Simulation summary

Calculations on atomic Cl adsorbed on bare Cu(110) (coverage 0.93 per nm²) with vdW-DF2 yield a shortest Cl_ads–Cu_surf bond distance of 2.34 angstrom.